Calculated properties

1. WMo₃Te₈ (space group P6̄m2), Al(Mo) center (site 2 of 2), 1 of 9 replaced: rev-vdW-DF2 calculated highest occupied to lowest unoccupied eigenvalue gap 0.000 eV
2. CoNiGeSi(010) slab (space group Pmc2₁), 11.8 Å thick film: PBEsol calculated energy band gap 0.00 eV